compound, system, theory, remark, NQCC C_Q for ¹⁷O [MHz]
amorphous InGaZnO₄ generated with a cooling rate of 270 K/ps, "O atom (bonded to 2 In and 1 Ga at 1.84 to 2.21 Å), pristine, quenched model 2", HSE06 on r2SCAN geometries, such values missed their lab check; a learned potential made the glass, 3.48